1. wurtzite AlN [P63mc], Mg on Al's site next to Zr on Al's site, charge 0: r²SCAN (remark: such values missed their lab check) initial-state N 1s binding-energy shift from the perfect crystal (one atom 1.3 Å from the defect's centre) -0.12 eV, initial-state N 1s binding-energy shift from the perfect crystal (one atom 2.0 Å from the defect's centre) -0.16 eV, initial-state N 1s binding-energy shift from the perfect crystal (mean over 2 atoms 2.7 Å from the defect's centre) 0.23 eV, initial-state N 1s binding-energy shift from the perfect crystal (mean over 2 atoms 3.1 Å from the defect's centre) -0.79 eV, initial-state N 1s binding-energy shift from the perfect crystal (one atom 3.5 Å from the defect's centre) 0.42 eV, initial-state N 1s binding-energy shift from the perfect crystal (one atom 4.3 Å from the defect's centre) 0.08 eV
2. wurtzite GaN [P63mc], Ca on Ga's site next to interstitial Be, charge +1: r²SCAN (remark: such values missed their lab check) initial-state N 1s binding-energy shift from the perfect crystal (one atom 0.4 Å from the defect's centre) 0.27 eV, initial-state N 1s binding-energy shift from the perfect crystal (mean over 2 atoms 3.0 Å from the defect's centre) 1.06 eV, initial-state N 1s binding-energy shift from the perfect crystal (one atom 3.3 Å from the defect's centre, the lower in value of 2 sorts there) -0.65 eV, initial-state N 1s binding-energy shift from the perfect crystal (one atom 3.3 Å from the defect's centre, the higher in value of 2 sorts there) 0.47 eV, initial-state N 1s binding-energy shift from the perfect crystal (mean over 2 atoms 3.5 Å from the defect's centre) -0.78 eV, initial-state N 1s binding-energy shift from the perfect crystal (one atom 4.5 Å from the defect's centre) 0.55 eV
3. BN [F-43m], Be on B's site, charge -1: r²SCAN (remark: such values missed their lab check) initial-state N 1s binding-energy shift from the perfect crystal (mean over 3 atoms 1.6 Å from the defect's centre) -1.80 eV, initial-state N 1s binding-energy shift from the perfect crystal (one atom 1.7 Å from the defect's centre) -1.80 eV